| crystal | case | functional | remark | ΔE_rxn [eV] |
|---|---|---|---|---|
| Ga DB backed by three N atoms near the interface of SiO2 with the polar faces of GaN | 0.7 Å into the GaN from interface 1, the Ga face, (0001), of GaN against SiO2, total charge 0, reaction: among the atoms of Ga-H + H2O, a step that breaks Ga-H and O-H and forms Ga-O, Ga-H and H-H | r²SCAN+rVV10 | one path at one site in one model; not checked against measurements | 0.92 |